DFT results

Calculations on the (10-10) surface of AuZn (P63/mmc) (3.4 Å film) with RPBE (remark: doubtful: it includes the strain energy of another functional's geometry) yield an E_surf of 0.48 J m-2.